First-principles data

tetragonal ScInN2 in P-4m2, No. 115 | GGA-PBE | formation energy: -0.8 eV per atom
TiTaCu2 in Pmmm | GGA-PBEsol | formation energy: 0.0 eV per atom
TaVN2 in P-6m2 | GGA-PBEsol | formation energy: -1.3 eV per atom
tetragonal LaCuAs2 in P4/nmm, No. 129 | LDA | formation energy: -0.9 eV per atom
LiNO3 in R-3c | SevenNet-l3i5+D3(BJ) (machine-learned potential) | formation energy: -1.1 eV per atom; vs experimental value: formation enthalpy -483.1 kJ/mol (298 K)
trigonal HgS in P3_121, No. 152 | PET-OMAD-S (machine-learned potential) | formation energy: -0.1 eV per atom; vs experimental value: formation enthalpy -13.9 kcal/mol (cinnabar, 298 K)
hexagonal KZnAs in P6_3/mmc, No. 194 | PET-OMAD-S (machine-learned potential) | formation energy: -0.4 eV per atom
orthorhombic Ta3TiC4 in Cmmm, No. 65 | r²SCAN | formation energy: -0.9 eV per atom
tetragonal TiAgCuAl in P4mm, No. 99 | GGA-PBEsol | formation energy: -0.2 eV per atom
hexagonal TaNbC2 in P-6m2, No. 187 | GGA-PBE | formation energy: -0.2 eV per atom
cubic ZrCu2Zn in Fm-3m, No. 225 | LDA | formation energy: -0.3 eV per atom
NbAlC2 in P3m1 | r²SCAN | formation energy: -0.1 eV per atom
Al2SbP in R-3m | PET-OMAD-S (machine-learned potential) | formation energy: -0.2 eV per atom
rock-salt SrSe in Fm-3m | GGA-PBEsol | formation energy: -2.1 eV per atom; vs experimental value: formation enthalpy -385.8 kJ/mol (298 K)
tetragonal ZrVB2 in P4/mmm, No. 123 | LDA | formation energy: -0.2 eV per atom
AgCuAl3 in P3m1 | SevenNet-l3i5 (machine-learned potential) | formation energy: -0.1 eV per atom